DFT results

* LuMgFe4Si4 [P4/mmm, no. 123], double counting: fixed, bands: pbesol, kelvin: 600: PBEsol+DMFT at 600 K with a fixed double counting, paramagnetic PM-state E_gap (DMFT) 0.0 eV, DFT+DMFT mass enhancement factor 2.66, DMFT-calculated electronic heat capacity coefficient per f.u. 78.3 mJ/(mol K²), largest dynamically screened local magnetic moment along a single axis in the paramagnetic phase (DMFT) 1.19 μB, highest DMFT-calculated instantaneous local moment along the quantization axis 2.01 μB
* GdNbSiN4 [Pnma, no. 62]: DFT-r2SCAN formation energy from the elements -1.28 eV per atom